First-principles data

Calculations on Sc diffusing by the vacancy mechanism in Ta2N in P-31m (replacing tantalum, with a tantalum-site vacancy as its partner) with r²SCAN (remark: not checked against measurements; activation energies built on it missed their lab check) yield a migration barrier (within the (001) plane) of 3.75 eV, a upper bound on the migration barrier (in all three dimensions) of 4.44 eV and a top of the highest hop in which the guest moves (above the lowest guest-vacancy pair) of 2.83 eV.

Calculations on K migration by the vacancy mechanism in TiSi2 in Fddd (on Si's site, paired with a vacancy of Si, axes a < b < c) with r²SCAN (remark: not checked against measurements; activation energies built on it missed their lab check) yield a migration barrier (along [1-10]) of 1.90 eV, a upper bound on the migration barrier (in all three dimensions) of 1.94 eV and a top of the highest hop in which the guest moves (above the lowest guest-vacancy pair) of 1.61 eV.

Calculations on La migration by the vacancy mechanism in RuSi in Pm-3m (on Ru's site, paired with a vacancy of Ru) with optB86b-vdW on r²SCAN geometries (remark: not checked against measurements; a lower resting form in this method isn't counted; an upper bound; activation energies built on it missed their lab check) yield a migration barrier (in all three dimensions) of 3.07 eV and a top of the highest hop in which the guest moves (above the lowest guest-vacancy pair) of 0.55 eV.

Calculations on Zn migration by the vacancy mechanism in OsAl in Pm-3m (on Al's site, paired with a vacancy of Al) with r²SCAN (remark: not checked against measurements; an upper bound; activation energies built on it missed their lab check) yield a migration barrier (in all three dimensions) of 4.10 eV and a top of the highest hop in which the guest moves (above the lowest guest-vacancy pair) of 2.22 eV.

With RPBE, we obtain for diffusion of the pair of substitutional S and a vacancy on Si sites in bulk C11b MoSi2 (remark: not checked against measurements) a migration barrier of 1.05 eV.

Calculations on interstitial Ag (Ag_i) diffusion in Nb4N3 in I4/mmm with r²SCAN (remark: not checked against measurements) yield a migration barrier (within the (001) plane) of 3.17 eV, a upper bound on the migration barrier (in all three dimensions) of 4.08 eV and a solution energy at the highest saddle (against bulk Ag) of 9.18 eV.

With r²SCAN, we obtain for interstitial Mg (Mg_i) diffusion in RhSi in Pnma (cell setting with b < a < c) (remark: not checked against measurements) a migration barrier (along [010]) of 0.68 eV, a migration barrier (within the (100) plane) of 0.95 eV, a migration barrier (in all three dimensions) of 1.57 eV, a solution energy at the highest saddle (against bulk Mg) of 3.49 eV, an energy of the true interstitial above the lowest form, where it takes a host atom's site of 0.06 eV and a migration barrier as a true interstitial, never resting on a host atom's site of 0.90 eV.

Calculations on diffusion of the pair of substitutional S and a vacancy on Ni sites in bulk MnP-type NiSi with RPBE (remark: not checked against measurements) yield a migration barrier of 1.83 eV.

With PBEsol, we obtain for diffusion of the interstitial H along the coincidence interface of Si-terminated CoSi2(111) with bcc Ta(110) (surface cell ratio 5:8, misorientation 24.7°, Ta strain ε1 = 0.5%, ε2 = -1.5%) (remark: the same calculation in r2SCAN missed its lab check; an idealized interface; the defect probably lies lower away from the interface) a migration barrier (along [-101]) of 0.28 eV, a migration barrier (along [1-21]) of 0.28 eV, a migration barrier in the easiest direction minus the bulk's of -0.02 eV and a migration barrier in the easiest direction minus the bulk's, plus the segregation energy of -0.99 eV.

Calculations on Be migration by the vacancy mechanism in TiAl3 in I4/mmm (on Al's site, paired with a vacancy of Al) with r²SCAN (remark: not checked against measurements; activation energies built on it missed their lab check) yield a migration barrier (within the (001) plane) of 1.25 eV, a upper bound on the migration barrier (in all three dimensions) of 1.51 eV and a top of the highest hop in which the guest moves (above the lowest guest-vacancy pair) of 1.25 eV.

With PBEsol, we obtain for diffusion of the interstitial N along the coincidence interface of Al3Sc(111) with Ti-terminated TiN(111) (1:4 surface unit cells, twist angle 0°, in-plane strain in TiN of -3.4% and -3.4%) (remark: the same calculation in r2SCAN missed its lab check; an idealized interface) a migration barrier (along [10-1]) of 1.76 eV, a migration barrier (along [-12-1]) of 1.76 eV, a migration barrier in the easiest direction minus the bulk's of 0.66 eV and a migration barrier in the easiest direction minus the bulk's, plus the segregation energy of -0.38 eV.

With r²SCAN, we obtain for diffusion of the interstitial N along the Σ11 (113)[1-10] symmetric tilt grain boundary in fluorite NiSi2 (remark: not checked against measurements; some host atoms leave their sites in the lowest form) a migration barrier (along [1-10]) of 1.75 eV, a migration barrier (along [33-2]) of 1.75 eV, a migration barrier in the easiest direction minus the bulk's of 1.34 eV and a migration barrier in the easiest direction minus the bulk's, plus the segregation energy of -0.49 eV.

Calculations on V migration by the interstitial mechanism in TiSi in Pnma (axes b < c < a) with optB86b-vdW on r²SCAN geometries (remark: not checked against measurements) yield a migration barrier (along [010]) of 0.45 eV, a migration barrier (in all three dimensions) of 0.66 eV and a solution energy at the highest saddle (against bulk V) of 4.80 eV.

Calculations on Mo diffusing by the vacancy mechanism in TaN in P-62m (replacing tantalum, with a tantalum-site vacancy as its partner) with optB86b-vdW on r²SCAN geometries (remark: not checked against measurements; activation energies built on it missed their lab check) yield a migration barrier (within the (001) plane) of 4.29 eV, a upper bound on the migration barrier (in all three dimensions) of 5.25 eV and a top of the highest hop in which the guest moves (above the lowest guest-vacancy pair) of 3.74 eV.

Calculations on Nb diffusing by the vacancy mechanism in ZrB2 in P6/mmm (replacing zirconium, with a zirconium-site vacancy as its partner) with r²SCAN (remark: not checked against measurements; activation energies built on it missed their lab check) yield a migration barrier (within the (001) plane) of 6.67 eV, a upper bound on the migration barrier (in all three dimensions) of 8.36 eV and a top of the highest hop in which the guest moves (above the lowest guest-vacancy pair) of 6.67 eV.

Calculations on interstitial Nb (Nb_i) diffusion in ZrSi2 in Cmcm (lattice parameters ordered b > a > c) with optB86b-vdW on r²SCAN geometries (remark: not checked against measurements) yield a migration barrier (along [100]) of 1.88 eV, a migration barrier (within the (010) plane) of 1.97 eV, a upper bound on the migration barrier (in all three dimensions) of 4.25 eV and a solution energy at the highest saddle (against bulk Nb) of 4.46 eV.

With r²SCAN, we obtain for interstitial Pd (Pd_i) diffusion in A-type La2O3 (path: the lowest for long-range travel within one plane, charge 0) (remark: not checked against measurements) a migration barrier of 0.12 eV.

Calculations on interstitial Cr (Cr_i) diffusion in Ti5Si3 in P63/mcm with optB86b-vdW on r²SCAN geometries (remark: not checked against measurements; too small to resolve in some methods) yield a migration barrier (along [001]) of 0.08 eV and a migration barrier (in all three dimensions) of 2.10 eV.

With RPBE on r²SCAN geometries, we obtain for interstitial Pd (Pd_i) diffusion in Ni3Si in Pm-3m (remark: not checked against measurements) a migration barrier (in all three dimensions) of 1.21 eV and a solution energy at the highest saddle (against bulk Pd) of 4.53 eV.

Calculations on La diffusing by the vacancy mechanism in TaSi2 in P6222 (replacing silicon, with a silicon-site vacancy as its partner) with RPBE on r²SCAN geometries (remark: not checked against measurements; activation energies built on it missed their lab check) yield a migration barrier (along [001]) of 2.86 eV, a upper bound on the migration barrier (in all three dimensions) of 3.33 eV and a top of the highest hop in which the guest moves (above the lowest guest-vacancy pair) of 2.85 eV.

With RPBE on r²SCAN geometries, we obtain for interstitial Al (Al_i) diffusion in NbSi2 in P6222 (remark: not checked against measurements) a migration barrier (in all three dimensions) of 0.69 eV and a solution energy at the highest saddle (against bulk Al) of 4.02 eV.

Calculations on Ge migration by the interstitial mechanism in cubic BAs in F-43m (path: the lowest for long-range travel, charge 0) with r²SCAN (remark: not checked against measurements) yield a migration barrier of 2.02 eV, a migration volume (positive if pressure raises the barrier) of -3.2 Å³, a slope of the migration barrier with tensile biaxial strain in the (001) plane (minimum over orientations) of -46 meV/%, a slope of the migration barrier with tensile biaxial strain in the (001) plane (maximum over orientations) of 164 meV/%, a slope of the migration barrier with tensile strain under uniaxial stress along [110] (minimum over orientations) of -86 meV/% and a slope of the migration barrier with tensile strain under uniaxial stress along [110] (maximum over orientations) of 130 meV/%.

Calculations on interstitial Au (Au_i) diffusion in TaB2 in P6/mmm with optB86b-vdW on r²SCAN geometries (remark: not checked against measurements) yield a migration barrier (within the (001) plane) of 3.89 eV, a upper bound on the migration barrier (in all three dimensions) of 5.11 eV, a solution energy at the highest saddle (against bulk Au) of 12.57 eV, an energy of the true interstitial above the lowest form, where it takes a host atom's site of 4.98 eV and a migration barrier as a true interstitial, never resting on a host atom's site of 0.13 eV.

Calculations on vacancy-assisted diffusion of substitutional Ga on Be sites in wurtzite BeO (path: the lowest for long-range travel within one plane, charge -1) with HSE06 (remark: not checked against measurements) yield a migration barrier of 1.85 eV.

Calculations on Zn migration by the vacancy mechanism in BN in F-43m (path: the lowest for long-range travel, on B's site, paired with a vacancy of B, charge -4) with PBEsol (remark: the pair may not be bound; not checked against measurements) yield a migration barrier of 3.04 eV, a migration volume (positive if pressure raises the barrier) of 0.5 Å³, a slope of the migration barrier with tensile biaxial strain in the (001) plane (minimum over orientations) of -138 meV/%, a slope of the migration barrier with tensile biaxial strain in the (001) plane (maximum over orientations) of 156 meV/%, a slope of the migration barrier with tensile strain under uniaxial stress along [110] (minimum over orientations) of -87 meV/% and a slope of the migration barrier with tensile strain under uniaxial stress along [110] (maximum over orientations) of 84 meV/%.

Calculations on La diffusing by the vacancy mechanism in Ti2CN in I41/amd (ordered alloy, substitutional on the Ti site, paired with a Ti vacancy) with optB86b-vdW on r²SCAN geometries (remark: not checked against measurements; activation energies built on it missed their lab check) yield a migration barrier (within the (001) plane) of 4.34 eV, a upper bound on the migration barrier (in all three dimensions) of 4.42 eV and a top of the highest hop in which the guest moves (above the lowest guest-vacancy pair) of 2.38 eV.

With PBEsol, we obtain for diffusion of the interstitial N in bulk B20 CoSi (remark: the same calculation in r2SCAN missed its lab check) a migration barrier of 0.98 eV.

With RPBE, we obtain for diffusion of the interstitial C along the coincidence interface of tetragonal MoSi2(110) with N-terminated TiN(111) (matched at 4:9 surface cells, rotated by 0.1°, TiN strained by 0.9% and 0.6%) (remark: the same calculation in r2SCAN missed its lab check; an idealized interface; some host atoms leave their sites in the lowest form) a migration barrier (along [-111]) of 1.88 eV, a migration barrier (in the plane, perpendicular to [-111]) of 1.88 eV, a migration barrier in the easiest direction minus the bulk's of 1.52 eV and a migration barrier in the easiest direction minus the bulk's, plus the segregation energy of -1.68 eV.

Calculations on diffusion of the Ir vacancy in bulk IrAl with r²SCAN (remark: this method missed its lab check) yield a migration barrier of 4.77 eV.

With optB86b-vdW on r²SCAN geometries, we obtain for Ir diffusing by the vacancy mechanism in VN in P-6m2 (replacing nitrogen, with a nitrogen-site vacancy as its partner) (remark: not checked against measurements; an upper bound; activation energies built on it missed their lab check) a migration barrier (in all three dimensions) of 3.79 eV and a top of the highest hop in which the guest moves (above the lowest guest-vacancy pair) of 1.16 eV.

With PBEsol on r²SCAN geometries, we obtain for Fe diffusing by the vacancy mechanism in AlTi2C in P63/mmc (replacing aluminum, with an aluminum-site vacancy as its partner) (remark: not checked against measurements; activation energies built on it missed their lab check) a migration barrier (within the (001) plane) of 0.89 eV and a top of the highest hop in which the guest moves (above the lowest guest-vacancy pair) of 0.44 eV.

Calculations on diffusion of the pair of substitutional Cl and a vacancy on Si sites along the Σ11 (113)[1-10] symmetric tilt grain boundary in fluorite CoSi2 with RPBE (remark: not checked against measurements; a lower path may exist) yield a migration barrier (along [1-10]) of 2.09 eV, a migration barrier (along [33-2]) of 2.09 eV, a migration barrier in the easiest direction minus the bulk's of 0.48 eV and a migration barrier in the easiest direction minus the bulk's, plus the segregation energy of -1.59 eV.